CaTlSbBr6 (space group P312) / DFT-PBEsol (remark: without LO-TO splitting) / ω_max(Γ) 204 cm^-1
barium zirconate (space group I4/mcm), +4.5% shear, axes [100] and [001] / PET-OMat-S (machine-learned potential) (remark: doubtful) / strain energy 8.073 meV atom⁻¹ / τ 3.776 GPa
PdZr3 (space group Pm-3n) / DFT-r2SCAN / electronic density of states near the Fermi level (within about 0.2 eV) 1.162 states/eV per atom / shear modulus (VRH average) 23.26 GPa / Young's modulus E in the Hill approximation 65.52 GPa / elastic modulus C11 190.7 GPa / elastic modulus C12 83.77 GPa / elastic modulus C44 12.29 GPa
IrCoGe2 (space group P21), +1.6% uniaxial deformation along [001] / mBEEF / electronic density of states near the Fermi level (within about 0.2 eV) 0.323 states/eV per atom